With r2SCAN, we obtain for Na2YF5 (Cmcm) a volume of 13.2 Å³ per atom.
Calculations on NiAlO2(10-1) surface (C2/m) with r2SCAN yield an adsorption energy of O by r2SCAN of 1.55 eV.